Task: estimate the r²SCAN result for Cs2La2TeSe3 in P3m1.
Answer: theoretical minimum direct band gap 2.451 eV

Task: estimate the HSE06+BSE result for hexagonal phosphorus(III) fluoride in #173 (pressure: 2 GPa).
Answer: binding energy of the first direct exciton 2.240 eV, energy of the first bright exciton 5.278 eV and refractive index n at 589 nm with electron-hole interaction 1.618

Q: What does GGA-PBEsol give for Sc2GeSe4 in P1 (P1 order with 61% unlike pairs)?
A: The hole conductivity effective mass (directional harmonic mean) is 0.703 mₑ and the energy difference ΔE with respect to the C2/m ordered configuration is 4.427 meV per atom.

Task: estimate the r²SCAN result for hexagonal LaTlSeTe in #187 (in the unit cell of YTlSeTe).
Answer: VRH shear modulus G 21.37 GPa, isotropic Young's modulus in the Voigt–Reuss–Hill (VRH) scheme 56.09 GPa, c11 70.61 GPa, c12 36.91 GPa and c13 38.33 GPa

Task: estimate the mTASK result for hexagonal Hf2V3N5 in #187 (in the unit cell of Nb2V3N5).
Answer: density of states N(E) averaged over approximately E_F ± 0.2 eV 0.331 states/eV per atom

Task: estimate the HSE result for tetragonal Ca2CuInO3S in #129 (in the unit cell of Sr2CuInO3S).
Answer: energy at which optical absorption first reaches 10 per micrometre 3.889 eV, reflectance R at λ = 589 nm 14.18 %, n at 589 nm 2.202, optical extinction coefficient at a wavelength of 589 nm 0.103, n at 193 nm 2.343 and optical extinction coefficient at a wavelength of 193 nm 0.778

Q: What does r2SCAN50 give for monoclinic As2Sb2Se3Te3 in #10?
A: The theoretical bandgap energy is 1.83 eV.

Task: estimate the r2SCANh+SOC result for monoclinic dibromogermane in #12.
Answer: theoretical bandgap energy 3.16 eV